Simulation summary

With r2SCAN+rVV10, we obtain for monoclinic KRbGeTeSe2 (C2/m) an E_hull of 45 meV/atom, a cohesive energy of the solid of 3.18 eV per atom, a density of 3.82 g/cm3 and a formation enthalpy with spin-orbit coupling of -0.892 eV per atom.
With r²SCAN, we obtain for orthorhombic Al4Au4Mg3 (Immm) a R(450 nm) of 65 %, a R(550 nm) of 71 %, a R(633 nm) of 73 % and a R(650 nm) of 73 %.